Computed values

MnRhCoSi (space group F$\bar{4}$3m) (-3% (001) biaxial strain) was studied in PBEsol+DMFT, where its largest lasting moment of a d shell in the paramagnet equals 3.512 μB and its largest instantaneous moment of a d shell equals 3.675 μB.